Simulation summary

MgCdZn$_2$O$_4$ (space group Amm2) by PBE → hole mass (harmonic mean over directions) 0.506 m_e, shear modulus (Hill average) 29.16 GPa, Young's modulus (Hill average) 80.00 GPa, highest zone-centre vibration of the computed cell 553.9 cm⁻¹, energy of mixing from MgZnO2 and CdZnO2 in the Cmmm structure 18.44 meV/atom
Al3InGa4As8 (space group R3m) by PBE → hole mass (harmonic mean over directions) 0.125 m_e
Zn$_3$Cd$_2$S$_4$Se (space group Cm) by r2SCAN → hole mass (harmonic mean over directions) 0.377 m_e, energy of mixing from Cd5S4Se and Zn5S4Se in the Imm2 structure 11.16 meV/atom
Ba$_4$ZnCd$_3$O$_4$Se$_4$ (space group Pm) by r2SCAN → hole mass (harmonic mean over directions) 0.488 m_e
H$_5$As$_2$PO$_{10}$ (space group P-1) by r2SCAN (remark: doubtful) → hole mass (harmonic mean over directions) 6.596 m_e
Ge$_3$Sn$_2$SiN$_8$ (space group Pm) by PBE (remark: doubtful) → hole mass (harmonic mean over directions) 3.836 m_e
BaScAlB2O7 (space group R3) by PBE (remark: doubtful) → hole mass (harmonic mean over directions) 8.062 m_e
InAl3O6 (space group R3) by PBE+D3 → hole mass (harmonic mean over directions) 2.101 m_e
W$_2$SSe$_2$Te (space group Cm), nanosheet, 2 layers thick by rev-vdW-DF2 → hole mass (harmonic mean over directions) 0.517 m_e
GeSiAs$_2$O (space group Cc) by AM05 → hole mass (harmonic mean over directions) 0.520 m_e
SnGe$_5$C$_6$ (space group Cm) by SCAN → hole mass (harmonic mean over directions) 0.347 m_e
Al5Ga3C2O8 (space group P1) by PBEsol (remark: doubtful) → hole mass (harmonic mean over directions) 4.118 m_e